Computed values

r2SCAN gives the (10-11) surface of Nb2PdAl3 in P63/mmc a surface energy of 2.33 J/m².
r2SCAN predicts that the Th2Zn17-type Y₂Fe₁₇(011̄2) surface has a surface energy of 2.12 J/m².
r2SCAN+rVV10 predicts that the (110) surface of LiCd2GaS4 in I-42m has a surface energy of 0.64 J/m².
r2SCAN predicts that the Tl₂₄SrZn₇Cl₄₀(1 1 0) surface in I4̄m2 has a surface energy of 0.15 J/m².
r2SCAN gives the Zr₅Sn₃O(112̄2) surface in P6₃/mcm a surface energy of 1.39 J/m².
r2SCAN predicts that the (011) surface of Sr8Cu3In4N5 in Immm has a surface energy of 0.71 J/m².
r2SCAN predicts that the Ag₂HgGeTeS₃(1 1 1) surface in Cm has a surface energy of 0.27 J/m².
r2SCAN predicts that the (331) surface of Heusler ScPd2Al in Fm-3m has a surface energy of 1.53 J/m².